r2SCAN+rVV10 gives the band of the O-H stretch of weakly hydrogen-bonded OH bonded to two Zn (the higher in wavenumber of 2 such; one mode per cell) at the reacting site before the step O-MoO2Cl* + H2O → O-MoO2(OH)* + HCl (earlier: MoO2Cl2 binds at O-H and loses Cl as HCl) on InGaZnO4 (amorphous, surface OH: 6.9 nm⁻²) (1.2 nm² cell) (remark: not checked against measurements; one small patch, and a learned potential made the glass) an integrated IR absorption intensity per cell, polarised along the surface normal of 39 km/mol.

rev-vdW-DF2 predicts that the band of the O-H stretch of hydrogen-bonded OH bonded to Hf and Si (one mode per cell) at the reacting site before the step O-HfCl3* + MeOH → O-HfCl2(OMe)* + HCl (earlier: HfCl4 binds at O-H and loses Cl as HCl) on SiO2(101) (α-cristobalite, 4.9 single silanols/nm²) (1.6 nm² cell) (remark: not checked against measurements) has an integrated IR absorption intensity per cell, polarised along the surface normal of 1.0 km/mol.

PBEsol predicts that the band of the skeletal bend at C bonded to two C, Co and N (mixed with the Co-C stretch of C bonded to two C, Co and N; the highest in wavenumber of 3 such; one mode per cell) at the reacting site after the step aniline → NHPh* + H* (aniline dissociates at a bond to H) on Co(0001) with no preadsorbed species (0.8 nm² cell) (remark: not checked against measurements; the product may have lower forms) has an integrated IR absorption intensity per cell, polarised along the surface normal of 0.0 km/mol.

PBEsol gives the band of the antisymmetric C-H stretch of CH3 bonded to N (the highest in wavenumber of 3 such; 3 modes per cell) at the reacting site after the step Si-H* + Hf(NMe2)4 → Si-Hf(NMe2)3* + HNMe2 on 4H-SiC(0001) surface with each topmost Si atom terminated by one H (1.0 nm² cell) (remark: not checked against measurements; the product may have lower forms) an integrated IR absorption intensity per cell, polarised along the surface normal of 0.3 km/mol.

r2SCAN+rVV10 gives the band of the bend of OH bonded to two Al and Ru (the 2nd highest in wavenumber of 3 such; one mode per cell) at the reacting site after the step O-H* + RuCp2 → O-Ru(C5H5)* + CpH on hydroxylated α-Al2O3(0001) with a bridging OH density of 15.3 nm⁻² (1.4 nm² cell) (remark: not checked against measurements; the product may have lower forms) an integrated IR absorption intensity per cell, polarised along the surface normal of 22 km/mol.

r2SCAN+rVV10 predicts that the band of the skeletal bend at Mo bonded to five F and three Ru (mixed with the skeletal bend at Ru bonded to F and 9 Ru; one mode per cell) at the reacting site after the step MoF6 → MoF5* + F* on Ru(0001) with no preadsorbed species (1.0 nm² cell) (remark: not checked against measurements; the product may have lower forms) has an integrated IR absorption intensity per cell, polarised along the surface normal of 0.0 km/mol.

PBEsol gives the band of the skeletal bend at Si bonded to C, two O and Si (mixed with the motion of the slab's own bonds; the 3rd highest in wavenumber of 3 such; one mode per cell) at the reacting site after the step Si-H* + SiPh(OMe)3 → Si-SiPh(OMe)2* + MeOH on Si(100)-(2×1), with one H on each dimer atom (1.2 nm² cell) (remark: not checked against measurements; the product may have lower forms; less sure, as it couples to atoms that were held) an integrated IR absorption intensity per cell, polarised along the surface normal of 0.2 km/mol.

r2SCAN+rVV10 predicts that the band of the symmetric C-H stretch of CH2 bonded to C and Ru (2 modes per cell) at the reacting site after the step Ru(dmbd)(CO)3 → Ru(dmbd)(CO)2* + CO (dmbd = 2,3-dimethylbutadiene) on β-Si3N4(0001) with 6.0 NH2 and 6.0 NH per nm² (1.5 nm² cell) (remark: not checked against measurements; the product may have lower forms) has an integrated IR absorption intensity per cell, polarised along the surface normal of 22 km/mol.

PBEsol predicts that the band of the Si-Cl stretch of Cl bonded to Hf and Si (mixed with the symmetric Si-Cl stretch of Cl bonded to Si; skeletal bend at Si bonded to three Cl and O; one mode per cell) at the reacting site after the step SiCl4 → SiCl3* + Cl* on m-HfO2(-111) surface without adsorbates (1.3 nm² cell) (remark: not checked against measurements; the product may have lower forms) has an integrated IR absorption intensity per cell, polarised along the surface normal of 0.3 km/mol.

r2SCAN+rVV10 predicts that the band of the bend of SiH bonded to two Cl and Si (the higher in wavenumber of 2 such; one mode per cell) at the reacting site after the step SiH2Cl2(g) → SiHCl2* + H* (at the two atoms of one dimer (bare Si and bare Si)) on clean Si0.25Ge0.75(001)(2×1) (2.5 nm² cell) (remark: not checked against measurements; the product may have lower forms) has an integrated IR absorption intensity per cell, polarised along the surface normal of 0.1 km/mol.

r2SCAN+rVV10 predicts that the band of the Ge-H stretch of GeH bonded to two Ge (one mode per cell) at the reacting site after the step H* + H* → H2(g) (with both atoms from the first of two neighbouring top atoms that aren't dimerised (GeH-H and GeH-H); each site atom also has an outer H) on H-covered Ge(001)-2×1 (2.6 nm² cell) (remark: not checked against measurements; the product may have lower forms) has an integrated IR absorption intensity per cell, polarised along the surface normal of 24 km/mol.

PBEsol predicts that the band of the Ti-Cl stretch of Cl bonded to Ti (one mode per cell) at the reacting site before the step TiCl3* → TiCl2* + Cl* (earlier: TiCl4 dissociates at its bond to Cl) on Rh(111) with no preadsorbed species (1.0 nm² cell) (remark: not checked against measurements) has an integrated IR absorption intensity per cell, polarised along the surface normal of 33 km/mol.

r2SCAN+rVV10 gives the band of the rock of CH3 bonded to N (mixed with the antisymmetric N-C stretch of CH3 bonded to N; the 4th highest in wavenumber of 4 such; one mode per cell) at the reacting site before the step NMe2* + H* → HNMe2 (earlier: HNMe2 dissociates at a bond to H) on Mo(110) with no preadsorbed species (1.1 nm² cell) (remark: not checked against measurements) an integrated IR absorption intensity per cell, polarised along the surface normal of 0.0 km/mol.

r2SCAN+rVV10 predicts that the band of the S-H stretch of hydrogen-bonded SH2 bonded to Zn (the lower in wavenumber of 2 such; one mode per cell) at the reacting site after the step S-H* + SiMe3(NMe2) → S-SiMe3* + HNMe2 on cubic (zinc-blende) ZnS(110) with H2S adsorbed two-thirds molecularly and one-third dissociatively as SH and H, at one molecule per surface Zn site (1.2 nm² cell) (remark: not checked against measurements; the product may have lower forms) has an integrated IR absorption intensity per cell, polarised along the surface normal of 0.8 km/mol.

rev-vdW-DF2 predicts that the band of the antisymmetric C-H stretch of CH3 bonded to Ir (2 modes per cell) at the reacting site after the step Pt(MeCp)Me3 → Pt(MeCp)Me2* + Me* on Ir(111) with no preadsorbed species (1.0 nm² cell) (remark: not checked against measurements; other bonds also changed, which the equation doesn't show; the product may have lower forms) has an integrated IR absorption intensity per cell, polarised along the surface normal of 0.0 km/mol.